Simulation summary

r2SCAN+rVV10 gives Hg₄CdSeTe₄ (R3m, #160) (+2.4% shear strain between [11-20] and [0001]) a ΔE vs. the undeformed cell of 0.648 meV/atom and a σ_shear of 0.261 GPa.

PET-MAD-S 1.6 (machine-learned potential) gives GaInAsSb (P3m1, #156) (+0.75% biaxial strain in the (11-20) plane) a ΔE vs. the undeformed cell of 0.987 meV/atom and an average in-plane stress (tensile positive) of 0.749 GPa.

GFN1-xTB (tight binding) predicts that chalcopyrite GaAlP₂ (+3% biaxial strain in the (001) plane) has a ΔE vs. the undeformed cell of 11.94 meV/atom and an average in-plane stress (tensile positive) of 2.808 GPa.

GGA-PBEsol predicts that Zn₃S₂Te (P3m1, #156) (-0.5% biaxial strain in the (0001) plane) has a ΔE vs. the undeformed cell of 0.731 meV/atom and an average in-plane stress (tensile positive) of -0.667 GPa.

r²SCAN gives SrPbF₆ (R-3, #148) (+4.5% shear strain between [1-100] and [11-20]) a ΔE vs. the undeformed cell of 1.749 meV/atom and a σ_shear of 0.431 GPa.

DFT-LDA predicts that Pb2SnSTe2 (P3m1) (+0.8% biaxial strain in the (0001) plane) has a ΔE vs. the undeformed cell of 0.782 meV/atom and an average in-plane stress (tensile positive) of 0.568 GPa.

r²SCAN predicts that Cd₂GeSe₄ (I-42m, #121) (+1.6% biaxial strain in the (001) plane) has a ΔE vs. the undeformed cell of 1.108 meV/atom and an average in-plane stress (tensile positive) of 0.392 GPa.

r²SCAN gives MgZn₃O₄ (P-4m2, #115) (+3% biaxial strain in the (001) plane) a ΔE vs. the undeformed cell of 5.966 meV/atom and an average in-plane stress (tensile positive) of 2.428 GPa.

GGA-PBEsol predicts that SnGe₄C (I-4m2, #119) (+0.75% biaxial strain in the (001) plane) has a ΔE vs. the undeformed cell of 0.611 meV/atom and an average in-plane stress (tensile positive) of 0.822 GPa.

GGA-PBEsol gives CaC₂N₂Se₂ (C2/c, #15) (+3.6% uniaxial strain along [010], other dimensions held) a ΔE vs. the undeformed cell of 3.965 meV/atom and a uniaxial stress σ (positive in tension) of 1.841 GPa.

optB88-vdW gives CuZn₂GaTe₄ (I-42m, #121) (-1.6% biaxial strain in the (100) plane) a ΔE vs. the undeformed cell of 3.092 meV/atom and an average in-plane stress (tensile positive) of -1.077 GPa.

SevenNet-l3i5 (machine-learned potential) predicts that Mg₂Zn₂S₃Te (R3m, #160) (-0.75% biaxial strain in the (0001) plane) has a ΔE vs. the undeformed cell of 0.752 meV/atom and an average in-plane stress (tensile positive) of -0.674 GPa.

r2SCAN+D3(BJ)-ATM predicts that ScAlPAs (R3m, #160) (-1% biaxial strain in the (11-20) plane) has a ΔE vs. the undeformed cell of 1.770 meV/atom and an average in-plane stress (tensile positive) of -1.160 GPa.

PET-OMAD-S (machine-learned potential) gives CdZnSeTe (R3m, #160) (+1.6% biaxial strain in the (10-10) plane, other dimensions held) a ΔE vs. the undeformed cell of 4.905 meV/atom and an average in-plane stress (tensile positive) of 1.698 GPa.

r2SCAN+D3(BJ) gives ZrTiSnS₆ (P3m1, #156) (-2% uniaxial strain along [11-20]) a ΔE vs. the undeformed cell of 3.815 meV/atom and a uniaxial stress σ (positive in tension) of -2.876 GPa.

r²SCAN gives MgZn₄SeTe₄ (Imm2, #44) (+2.4% uniaxial strain along [001]) a ΔE vs. the undeformed cell of 2.121 meV/atom and a uniaxial stress σ (positive in tension) of 1.027 GPa.